MgO (space group Fm-3m), Cr on Mg's site, charge 0, spin 2, about D4h symmetry, nucleus: O with 5 Mg at 2.05 to 2.11 Å and 1 Cr at 2.17 Å, 2.17 Å from the atom with the most spin, mean of 4 alike
functional: r2SCAN on HSE06 geometries
remark: in a test radical the isotropic part was over 25% off the all-electron value
¹⁷O Fermi contact term: -11.0 MHz
A$_{dip}$(¹⁷O) (A∥ = A$_{iso}$ + 2A_dip): -0.59 MHz

gas-phase dissociative ionization e⁻ + As(NMe2)2 → As(NMe2) + NMe2⁺ (rearranged) + 2 e⁻
functional: ωB97M-V//ωB97X-D3(BJ)
remark: not checked against measurements; a ground state's spin is unsure
thermochemical onset at 0 K: 8.10 eV

(110) face of GaP, otherwise bare, reaction SiH3* → SiH2* + H* (decomposition of an adsorbed fragment; the group's H moves to a surface Ga atom that is two bonds from its site, and its Si atom bonds to a surface P atom that is three or more bonds from its site) at two bonded surface atoms (Ga-SiH3 and P-H), calculated in a cell of 1.25 square nanometers
functional: r2SCAN+rVV10
remark: this method missed its lab check on barriers
activation energy: 0.85 eV
activation energy of the backward reaction: 0.90 eV

monoclinic HfO2 (space group P21/c), Ba on Hf's site next to Ba on Hf's site, in its lowest form at each charge
functional: r2SCAN
remark: not checked against measurements
lowest principal elastic dipole moment at charge -4 and E$_{F}$ = E$_{v}$ (positive sign: defect expands the lattice): 13.5 eV
P$_{2}$ (principal elastic dipole components ordered P$_{1}$ ≤ P$_{2}$ ≤ P$_{3}$, positive = expansive), q = -4, E$_{F}$ = E$_{VBM}$: 45.7 eV
largest principal elastic dipole component, q = -4, Fermi level referenced to and set at the VBM (positive sign for lattice dilation): 50.0 eV

rutile SnO2 (space group P42/mnm), Zr migration by the vacancy mechanism, path: the lowest for long-range travel, on Sn's site, paired with a vacancy of Sn, charge -4
functional: r2SCAN
remark: not checked against measurements
migration barrier E$_{m}$: 3.43 eV
migration volume (positive if pressure raises the barrier): -2.2 Å3
rate of change of the diffusion barrier with equibiaxial tensile strain in the (001) plane: 18 meV/%
min. dE_m/dε over orientations (uniaxial stress ∥ [100], tensile ε > 0): -95 meV/%
largest (most positive) strain coefficient of the migration energy among orientations, under uniaxial tension along [100]: 102 meV/%

NbOI$_{2}$-type phase of monolayer NbOI$_{2}$, at +4% strain along the metal-oxygen chain axis with the other axis held, uniform polarization reversal at fixed lattice, at the transition state
functional: r2SCAN+rVV10
remark: not checked against measurements
d$_{min}$(Nb–O) for Nb with CN = 6: 1.78 Å
max d(Nb-O) for CN(Nb) = 6: 2.27 Å
d$_{min}$(Nb–I) for Nb with CN = 6: 2.78 Å
max d(Nb-I) for CN(Nb) = 6: 2.89 Å

amorphous 1:2:1 indium-gallium-zinc oxide, In atom (bonded to 6 O; 2.84 Å from the defect) at interstitial H (charge +1; as a hydroxyl; nearest metals In at 2.6 Å, Zn at 2.7 Å, In at 2.8 Å, Zn at 2.9 Å and In at 3.0 Å)
functional: r2SCAN
remark: such values missed their lab check, which had only other elements; a learned potential made the glass
¹¹⁵In C_Q: 94 MHz
η$_{Q}$: 0.67

ordered Ga$_{0.75}$Al$_{0.25}$P (space group P$\bar{4}$3m), Al-site Cr (Cr$_{\mathrm{Al}}$), ordered alloy, under the most favorable growth conditions for the defect, Δμ_Cr = -0.19 eV and Δμ_Al = -0.53 eV relative to the elemental phases
functional: r2SCAN with HSE06 band edges
remark: the defect may not keep this charge in a larger cell; not checked against measurements
energy of formation for net charge +2 with the electron chemical potential at the VBM: 1.85 eV

loss of Cl from Al(N(CH$_{3}$)$_{2}$)Cl* forming Al(N(CH$_{3}$)$_{2}$)* and Cl* over NiAl(100) (Al-terminated)
functional: harmonic transition-state theory on optB88-vdW//rev-vdW-DF2
remark: the same calculation in rev-vdW-DF2 missed its lab check on barriers
log10 k$_{f}$(200 °C) in s⁻¹: 6.7
log10 k$_{f}$(300 °C) in s⁻¹: 7.6
log10 k$_{f}$(400 °C) in s⁻¹: 8.3
log₁₀(k_−1/s⁻¹), reverse step, per site with θ = 1 for each reacting adsorbate, T = 300 °C: 7.9

amorphous Ga-Zn-O with Ga:Zn = 5:1, O atom (neighbours Ga at 1.87 Å (which has 4 O), Ga at 1.96 Å (5 O), Ga at 2.00 Å (4 O), Ga at 2.25 Å (5 O); 2.92 Å from the defect) at an O vacancy (charge +2; the missing O was bonded to 3 Ga; nearest metals Ga at 2.3 Å, Ga at 2.3 Å, Ga at 2.9 Å, Ga at 3.0 Å and Zn at 3.3 Å)
functional: LAK with a full core hole on r2SCAN geometries
remark: such values missed their lab check; a learned potential made the glass; includes a lasting rearrangement of the glass
O K-edge XANES onset shift (same atom, with defect minus without): -0.92 eV
O K-edge absorption centroid shift relative to the same atom without the defect: 0.05 eV

amorphous Ga-Zn oxide (Ga:Zn = 2:1), Ga atom (bonded to 4 O; 3.79 Å from the defect) at interstitial H (charge +1; as a hydroxyl; nearest metals Ga at 2.3 Å, Ga at 2.6 Å, Ga at 2.7 Å, Ga at 3.1 Å and Ga at 3.3 Å)
functional: r2SCAN
remark: such values missed their lab check; a learned potential made the glass; includes a lasting rearrangement of the glass
nuclear quadrupole coupling constant C_Q of ⁷¹Ga: -15.6 MHz
η$_{Q}$: 0.57

As vacancy carrying 2 added H near the interface of an Al$_{2}$O$_{3}$ layer on As-terminated In$_{0.5}$Ga$_{0.5}$As(001), at a depth of 1.1 Å in In$_{0.5}$Ga$_{0.5}$As, measured from interface 1 between its upper As-terminated (001) face and Al$_{2}$O$_{3}$
functional: HSE06
remark: one site in one model
total spin moment in charge state +1: 0.00 Bohr magnetons

interstitial H in amorphous In-Mg-Zn oxide (In:Mg:Zn = 3:1:2)
functional: r2SCAN
remark: a learned potential made the glass; not checked against measurements; the RPA puts such levels lower in energy; some of its traps are shallow in r2SCAN, and may ionise in a larger cell
std. dev. of the charge-state transition level ε(+1/-1) over sites: 0.27 eV
SD of the (+1/-1) CTL over sites, with any downhill hop taken in both charge states: 0.27 eV

CH$_{3}$CH(CH$_{3}$)OH(ads) → CH$_{3}$C(CH$_{3}$)OH(ads) + H(ads) on acetylacetonate-covered Mo(110) (2.3 ligands/nm²), 1.75 nm² cell, acac: acetylacetonate
functional: harmonic transition-state theory on rev-vdW-DF2
remark: this method missed its lab check on clean surfaces' barriers; the layer has a lower arrangement that the search missed; the barrier may be too high, as the path starts above the reactants' lowest state; may be too fast, as any rise to the separated fragments isn't counted
log10 k$_{f}$(200 °C) in s⁻¹: 2.0
log10 k$_{f}$(300 °C) in s⁻¹: 4.0
log10 k$_{f}$(400 °C) in s⁻¹: 5.4
log10 of the reactive sticking coefficient at 300 °C, neglecting site blocking by the layer: -8.5

Zn at the coincidence interface of Mo(110) with β-Si3N4(0001), one solute atom per 1.05 nm², matched at 15:2 surface cells, rotated by 19.5°, Si3N4 strained by 3.6% and 1.5%
functional: PBEsol
remark: the same calculation in r2SCAN missed its lab check; an idealized interface, with no sites tried inside the Si3N4; the fracture surfaces are metastable; the parted face has a broken bond, near which the guest sits; includes a transfer of charge that parted faces wouldn't have
change in ideal work of separation per segregant atom, Rice-Wang thermodynamic model, segregant on the Si$_{3}$N$_{4}$ fracture surface (negative if embrittling): -1.65 eV

Al(100) surface carrying 0.8 adsorbed nitrogen atoms per nm², with no termination before adsorption, reaction N(g) → N(surface), simulation cell with a 1.27 nm² cross-section parallel to the surface
functional: RPBE//r2SCAN+rVV10
remark: r2SCAN+rVV10 missed its lab check; a rebuilt layer, which a real surface needn't reach
integral reaction energy at this coverage, averaged from zero coverage: -5.53 eV

(101) face of alpha-cristobalite SiO$_{2}$ carrying 4.9 hydroxyls per square nanometre as single silanols, O atom (in C12H21O5Ti; bonded to O and C; one of 2 alike) of the adsorbed product of the step O-Ti(C5Me5)(OMe)2* + O3 → O-Ti(OMe)2(C5Me5O3)* (earlier: Ti(C5Me5)(OMe)3 binds at O-H and loses OMe as MeOH), adsorption density 0.61 nm⁻²
functional: PBEsol ΔSCF on r2SCAN+rVV10 geometries
remark: its lab check passed, but had no case like this; the product may have lower forms; less sure, as electrons probably drifted into a level that the hole pulls down
O 1s BE (vs. E$_{vac}$ of the adsorbate-free surface, one-point calibration to experiment): 538.84 eV
binding energy offset of the oxygen 1s photoemission peak from the substrate's own peak: 0.90 eV

aqueous [Sn(C2O4)(OH)]⁻, distorted trigonal pyramidal, singlet, ligand bound by 2 carboxyl O; ligand, in any protonation state: oxalate
functional: B3LYP-D4/C-PCM with no outer waters
Sn–O(carboxyl) bond length: 2.234 Å
Sn–OH bond length: 2.079 Å

zinc-blende InP (space group F-43m), Ag on In's site, net spin 1 μB at charge -1 and 0 μB at charge -2
functional: HSE06 + one-dimensional multiphonon theory
remark: from an extrapolated curve; other routes probably dominate; such values missed their lab check badly, and real capture can be far faster
hole-capture cross section of the -2 charge state at 300 K, direct multiphonon process: 1.2e-19 cm²
hole-capture cross section of the -2 charge state at 150 K, direct multiphonon process: 2.2e-21 cm²
hole-capture cross section of the -2 charge state at 450 K, direct multiphonon process: 2.5e-18 cm²
hole capture coefficient C$_{p}$ at 300 K by direct multiphonon capture, initial charge state -2: 1.8e-12 cm³/s
local Arrhenius activation energy of the cross-section for capturing a hole at charge -2, near 300 K: 0.18 eV

Ru$_{2}$Al$_{3}$ (space group I4/mmm), Os$_{2}$Al$_{3}$-type phase, stretched in the [110] direction under uniaxial stress conditions
functional: r2SCAN
remark: past the first instability in r2SCAN
smallest Christoffel matrix eigenvalue ρv² over all directions at 10% tensile strain: 8.1 GPa
smallest Christoffel matrix eigenvalue ρv² over all directions at 12.5% tensile strain: -16.2 GPa
smallest Christoffel matrix eigenvalue ρv² over all directions at 20% tensile strain: -31.6 GPa

Mg,Ta co-doped antipolar orthorhombic Pbca ZrO$_{2}$ with 3.12% Mg and 6.25% Ta on the cation sites, zero stress, one Zr$_{29}$Ta$_{2}$MgO$_{64}$ special quasirandom structure (SQS)
functional: LDA
remark: not checked against measurements
energy relative to the polar o-phase (Pca2_1): -13.0 meV per formula unit

Rh(111) (clean), band of the bend of CH bonded to two C and Rh (mixed with the C-C stretch of CH bonded to two C and Rh; the highest in wavenumber of 6 such; 2 modes per cell) at the reacting site after the step RuCp2 → Ru(C5H5)* + C5H5*, cell covering 1.0 square nanometres
functional: r2SCAN+rVV10
remark: the product may have lower forms
contribution of the assigned motion to the band: 62 %

isolated Co atom on Cu(111) precovered with 1/4 monolayer of C
functional: RPBE
remark: the same calculation in r2SCAN+rVV10 missed its lab check on metal adatoms; the adatom is metastable, as it's lower once it enters or rearranges the surface; functionals disagree on its spin; the added element's arrangement is assumed
adatom adsorption energy, E$_{ads}$ = E(slab+atom) − E(slab) − E(atom): -5.619 eV

4H-silicon carbide, C-site S adjacent to a C-site vacancy (S$_{\mathrm{C}}$–V$_{\mathrm{C}}$), hk configuration on C sites, total magnetic moment 0 μ_B for q = +2 and 1 μ_B for q = +1
functional: r2SCAN
remark: this method missed its lab check
charge-state transition level (+2/+1) referenced to the VBM: 1.07 eV
charge-state transition level (+2/+1) under the CBM: 1.54 eV

homogeneous gas reaction in which Ir(CH$_{2}$CHCH$_{2}$)(CO)$_{3}$ oxidatively adds CH$_{3}$CH$_{2}$I to afford Ir(CH$_{2}$CHCH$_{2}$)(C$_{2}$H$_{5}$)I(CO)$_{3}$
functional: r2SCAN-D4//ωB97X-D3(BJ)
remark: the same calculation in ωB97M-V missed its lab check on transition metals' reaction enthalpies
298 K reaction enthalpy: -36.4 kJ mol⁻¹

CHCCCHCHO adsorbed on Ir(100)
functional: rev-vdW-DF2
remark: this method missed its lab check
formation energy relative to CH$_{4}$(g), H$_{2}$O(g) and H$_{2}$(g): 5.07 eV

substitutional W on the Ta site in amorphous Ta$_{39}$Al$_{14}$N$_{47}$, averaged over the different sites
functional: PBEsol on r2SCAN geometries
remark: not checked against measurements; a learned potential made the glass
substitution energy relative to bulk W and bulk Ta: 1.48 eV

near-interface V_O in the nitrided-SiO$_{2}$-on-Si(001) system, interface 1, depth 4.0 Å into a-SiO$_{2}$, 2 silicon neighbors
functional: HSE06
remark: one site in one model; a metastable level; this method missed its lab check; includes rebonding
mass-weighted atomic displacement on charge capture or emission, ΔQ (+2/+1): 7.4 amu^½ Å

amorphous Ga-Zn oxide (Ga:Zn = 1:1), Ga atom (bonded to 4 O; 2.37 Å from the defect) at interstitial H (charge +1; as a hydroxyl; nearest metals Ga at 2.4 Å, Zn at 2.6 Å, Ga at 3.2 Å, Zn at 3.4 Å and Zn at 3.6 Å)
functional: LAK on r2SCAN geometries
remark: such values missed their lab check; a learned potential made the glass; includes a lasting rearrangement of the glass
nuclear quadrupole coupling constant C_Q of ⁷¹Ga: 16.4 MHz

O_i defect in amorphous In-Zn oxide, cation ratio In:Zn = 2:1, mean value over the sites
functional: HSE06
remark: a learned potential made the glass; not checked against measurements; it may sooner change its charge at most sites; a lower hop is often missed
lowest single-hop barrier (charge -2, the spare oxide ion moves on): 0.96 eV
lowest single-hop barrier (charge 0, the O-O bond passes to another pair of O): 1.44 eV

amorphous InGaZnO4 of low density (4.75 g/cm³), metal with a share of the trapped electrons at interstitial H (charge -1; with two electrons trapped on metals)
functional: HSE06 on r2SCAN geometries
remark: such values missed their lab check, which had only other elements; a learned potential made the glass; some sites may ionize in a larger cell; some sites include a lasting rearrangement of the glass; most sites are probably less stable than at charge +1
average magnitude of C_Q = e²qQ/h for ¹¹⁵In over 33 sites where the species is In: 330 MHz
min abs(C_Q) for ¹¹⁵In over 33 sites where that atom is In: 165 MHz
upper end of the range of ¹¹⁵In C_Q magnitudes at 33 indium sites: 518 MHz
variability (1 SD) in the magnitude of the ¹¹⁵In QCC (C_Q) across 33 In-occupied sites: 88 MHz
average absolute ¹¹⁵In quadrupole coupling constant C_Q for the 18 sites where In is bonded to 3 O: 336 MHz

amorphous Al2O3 on amorphous InGa3Zn2O8, O atom (bonded to 1 Al at 1.84 Å and 2 Ga at 1.84 to 1.94 Å; 0.5 Å into the amorphous Al2O3 from the interface) in a stack
functional: HSE06 ΔSCF
remark: atoms' shifts narrowly missed their lab check; one small model of the interface
O 1s binding energy shift relative to the average inside the amorphous Al$_{2}$O$_{3}$: 0.09 eV